Q: What does PBEsol give for ZnHg₅Te₆ in No. 157?
A: The ΔH_f is -0.20 eV atom⁻¹.

Task: estimate the WC result for Ba2Hf2O5S in Pmmm (remark: doubtful: it includes the strain energy of another functional's geometry).
Answer: ΔH_f -2.99 eV atom⁻¹

Q: What does PBEsol give for ScInO₃ in No. 194?
A: The ΔH_f is -2.51 eV atom⁻¹.

Q: What does PBE give for HfFe₂C in No. 225 (remark: doubtful: it includes the strain energy of another functional's geometry)?
A: The ΔH_f is 0.85 eV atom⁻¹.

Task: estimate the PET-OMat-S (machine-learned potential) result for Cd3SSeTe in Cc.
Answer: ΔH_f -0.56 eV atom⁻¹

Task: estimate the PBEsol result for TaNbC2 in P-6m2 (P-6m2 order with 33% unlike pairs) (remark: doubtful: it includes the strain energy of another functional's geometry).
Answer: ΔH_f -0.43 eV atom⁻¹

Q: What does PBE give for Ni4GeSi3 in R3 (remark: doubtful: it includes the strain energy of another functional's geometry)?
A: The ΔH_f is -0.26 eV atom⁻¹.

Q: What does PET-OMat-S (machine-learned potential) give for thiospinel NiCo₂S₄?
A: The ΔH_f is -0.47 eV atom⁻¹.